compound & theory & remark & log10 of the desorption rate constant in s⁻¹ (200 °C) & log10 of the desorption rate constant in s⁻¹ (300 °C) & log10 of the desorption rate constant in s⁻¹ (400 °C) \\
\hline
CH3 adsorbate on Mo(111) & detailed balance with unit sticking on rev-vdW-DF2 & this method missed its lab check on binding energies & -8.8 & -4.5 & -1.4 \\
PH3 adspecies on the Al termination of CuAl2(001) (theta phase) & detailed balance with unit sticking on optB88-vdW//rev-vdW-DF2 & the same calculation in rev-vdW-DF2 missed its lab check on binding energies & 10.2 & 11.0 & 11.5 \\
AlH2Cl on the mixed aluminum/rhodium-terminated RhAl (110) surface & detailed balance with unit sticking on optB88-vdW//rev-vdW-DF2 & the same calculation in rev-vdW-DF2 missed its lab check on binding energies & -14.8 & -9.5 & -5.8 \\
cyclo-CH2CH2CH2CH2CH2 adsorption structure on TiN(100) with N/Ti surface termination & detailed balance with unit sticking on r2SCAN+rVV10//rev-vdW-DF2 & the same calculation in rev-vdW-DF2 missed its lab check on binding energies & 10.5 & 11.4 & 12.0 \\